DFT results

## WSeTe, atomically thin sheet, two layers, turned 180°, Te over W
HSE06 results
remark: doubtful
VBM depth below vacuum: 5.67 eV

## PtSSe, sheet, two layers, parallel, Se over S
HSE06 results
remark: doubtful
VBM depth below vacuum: 6.86 eV

## InGaS2, atomically thin sheet, two layers, parallel, S over S
HSE06@PBE results
remark: doubtful
VBM depth below vacuum: 6.93 eV

## GeBiSbS4, atomically thin sheet
LDA results
remark: doubtful
VBM depth below vacuum: 6.27 eV

## In2SeS, atomically thin sheet, two layers, turned 180°, Se over In
r2SCAN+rVV10 results
remark: doubtful
VBM depth below vacuum: 6.30 eV

## molybdenum diselenide (MoSe2), atomically thin sheet
HSE06@PBE results
VBM depth below vacuum: 5.44 eV

## tungsten telluride (WTe2), atomically thin sheet, two layers, turned 180°, Te over a hollow
rev-vdW-DF2 results
VBM depth below vacuum: 4.96 eV

## InGaSSe, atomically thin sheet, two layers, turned 180°, S over Se
r2SCAN+D3(BJ) results
remark: doubtful
VBM depth below vacuum: 5.59 eV